First-principles data

low-density amorphous InGaZnO4 (4.75 g/cm³), O atom (bonded to 1 In and 3 Zn; 3.35 Å from the defect) at interstitial H (charge +1; as a hydroxyl; nearest metals Zn at 2.5 Å, In at 2.6 Å, Zn at 2.6 Å, In at 2.8 Å and In at 3.0 Å) by r2SCAN (remark: not checked against measurements; a learned potential made the glass; without the cell's charged background, about 0.2 eV higher per unit of positive charge; with the core hole its sign may differ) -> O 1s binding energy shift without final-state effects, relative to the O average in the defect-free film 0.95 eV, initial-state O 1s core-level shift (CLS) from the same atom's binding energy in the pristine structure 0.19 eV